Simulation summary

crystal  symmetry  system  functional  ionization potential [eV]
AlGaScN3  Imm2  (010) slab, 8.7 Å film  DFT (r2SCAN)  4.61
GeSiN2O  P21  (100) slab, 4.8 Å film  DFT-PBEsol  6.93